First-principles data

1. free pair of neutral carbon and bismuth atoms, lowest-energy state found, classical scattering from the repulsive branch, as a function of c.m. collision energy: scalar-relativistic LDA (remark: not checked against measurements) transport cross section at 100 eV 3.08 Å², transport cross section at 300 eV 1.81 Å², transport cross section at 1000 eV 0.897 Å², transport cross section at 3000 eV 0.414 Å²
2. an isolated pair of neutral Ni and Pt atoms, lowest electronic state found, classical scattering by the repulsive part of the potential, by centre-of-mass energy: scalar-relativistic ωB97M-V (remark: not checked against measurements) transport cross section at 100 eV 4.27 Å², transport cross section at 300 eV 2.78 Å², transport cross section at 1000 eV 1.61 Å², transport cross section at 3000 eV 0.909 Å²